{"formula": "ordered Si0.5Sn0.5O2", "sg": "P21/c, no. 14", "xc": "WC", "calculated Eg^dir [eV]": 1.988}
{"formula": "BaSrAuGe", "sg": "R3m, no. 160", "xc": "PBEsol", "lowest zone-center optical phonon frequency (negative if imaginary) [cm⁻¹]": 64.26, "e-ph resistivity at 300 K (I ∥ ab) [μΩ cm]": 98.41, "e-ph resistivity at 300 K (I ∥ c) [μΩ cm]": 357.5, "electron-phonon coupling strength λ": 0.525, "conduction-electron mean free path at 300 K [nm]": 2.733}